Calculated properties

1. As4Se3SBr4 (space group Cm): SCAN me* 0.46 m_e